{"formula": "clean amorphous HfO2", "case": "inhibitor layer of butanethiol (bound by BuSH → C4H9S* + H*), 1.19 nm² cell", "xc": "rev-vdW-DF2//r2SCAN+rVV10", "remark": "r2SCAN+rVV10 missed its lab check on layers' densities and losses; one more molecule would fit; one patch of a glass that a learned potential made", "θ_sat, until sites run out or further molecules gain over 0.5 eV less than the first [molecules per nm²]": 1.7}
{"formula": "SiO2(101) (α-cristobalite, 4.9 single SiOH/nm²)", "case": "inhibitor layer of (dimethylamino)trimethylsilane (bound by SiMe3(NMe2) + H* → SiC3H9* + C2H7N), 1.63 nm² cell", "xc": "r2SCAN+rVV10", "remark": "this method missed its lab check on layers' densities and losses", "θ_sat, until sites run out or further molecules gain over 0.5 eV less than the first [molecules per nm²]": 2.5}
{"formula": "TiN(111) + 1 ML O (next-layer N sites) + 1/3 ML H (on O)", "case": "inhibitor layer of bis(dimethylamino)dimethylsilane (bound by SiMe2(NMe2)2 + H* → SiC4H12N* + C2H7N), 1.62 nm² cell", "xc": "r2SCAN+rVV10", "remark": "this method missed its lab check on layers' densities and losses; sensitive to the site; some protons have moved; this layer may not form", "θ_sat, until sites run out or further molecules gain over 1.3 eV less than the first [molecules per nm²]": 1.8}
{"formula": "bare Ru(0001) surface", "case": "inhibitor layer of benzoic acid (bound by PhCOOH → C7H5O2* + ½ H2), 1.57 nm² cell", "xc": "optB88-vdW//r2SCAN+rVV10", "remark": "r2SCAN+rVV10 missed its lab check on layers' densities and losses", "θ_sat, until sites run out or further molecules gain over 2.0 eV less than the first [molecules per nm²]": 2.5}